- wurtzite-structure GaN with 50% of its cation sites occupied by Sc, (0001) film, biaxial strain ε = +3%, one quasi-random cation arrangement in a Ga24Sc24N48 cell: r2SCAN+rVV10 (remark: not checked against measurements) static permittivity perpendicular to c (at fixed strain) 11.95, static permittivity along c (at fixed strain) 22.72
- Sn-doped wurtzite Zn0.67Mg0.33O with Sn on 2.08% of cation sites and charge-compensating vacancies on 2.08% of cation sites, fully relaxed Zn30Mg16SnO48 supercell, one special quasi-random structure: GGA-PBEsol (remark: not checked against measurements) static permittivity perpendicular to c (at fixed strain) 8.19, static permittivity along c (at fixed strain) 10.14
- wurtzite-structure GaN with 8.33% of its cation sites occupied by Dy, fully relaxed Ga44Dy4N48 supercell, one special quasi-random structure: HSE06 hybrid DFT (remark: not checked against measurements) static permittivity perpendicular to c (at fixed strain) 9.77, static permittivity along c (at fixed strain) 11.21
- wurtzite AlN with Y on 4.17% of the cation sites, stress-free, one quasi-random Al46Y2N48 cell: r2SCAN+rVV10 static permittivity perpendicular to c (at fixed strain) 8.12, static permittivity along c (at fixed strain) 9.63
- wurtzite Al0.75Sc0.25N:Mg (12.5% of cation sites) with compensating N vacancies (4.17% of N sites), fully relaxed Al30Sc12Mg6N46 supercell, one special quasi-random structure: r2SCAN meta-GGA static permittivity perpendicular to c (at fixed strain) 9.38, static permittivity along c (at fixed strain) 13.34
- AlN (wurtzite), La content 25% of all cation sites, La in alternate (0001) layers only, Al36La12N48 supercell, zero stress: HSE06 hybrid DFT static permittivity perpendicular to c (at fixed strain) 12.99, static permittivity along c (at fixed strain) 12.33
- wurtzite-structure GaN with 12.5% anion-site occupancy by oxygen and 4.17% charge-compensating metal-site vacancies, Ga46N42O6 supercell, zero stress: r2SCAN+rVV10 (remark: not checked against measurements) static permittivity perpendicular to c (at fixed strain) 9.19, static permittivity along c (at fixed strain) 10.39
- wurtzite Al0.67Sc0.33N with Ca on 2.08% of the cation sites and Si on 2.08% of the cation sites, stress-free, one quasi-random Al30Sc16SiCaN48 cell: r2SCAN+rVV10 static permittivity perpendicular to c (at fixed strain) 9.55, static permittivity along c (at fixed strain) 13.03
- Hf-doped wurtzite AlN with Hf on 18.8% of cation sites and charge-compensating vacancies on 6.25% of cation sites, fully relaxed Al36Hf9N48 supercell, one special quasi-random structure: r2SCAN+rVV10 static permittivity perpendicular to c (at fixed strain) 8.98, static permittivity along c (at fixed strain) 15.66
- wurtzite GaN with Li on 12.5% of the cation sites and Si on 25% of the cation sites, stress-free, one quasi-random Ga30Si12Li6N48 cell: DFT-LDA (remark: not checked against measurements) static permittivity perpendicular to c (at fixed strain) 9.78, static permittivity along c (at fixed strain) 10.80
- wurtzite GaN alloyed with Be and Zr at 8.33% and 8.33% of the cation sites, respectively, fully relaxed Ga40Be4Zr4N48 supercell, one special quasi-random structure: DFT-LDA (remark: not checked against measurements) static permittivity perpendicular to c (at fixed strain) 10.66, static permittivity along c (at fixed strain) 12.70
- wurtzite GaN alloyed with Zn and Zr at 8.33% and 8.33% of the cation sites, respectively, fully relaxed Ga40Zn4Zr4N48 supercell, one special quasi-random structure: HSE06 hybrid DFT (remark: not checked against measurements) static permittivity perpendicular to c (at fixed strain) 10.07, static permittivity along c (at fixed strain) 12.85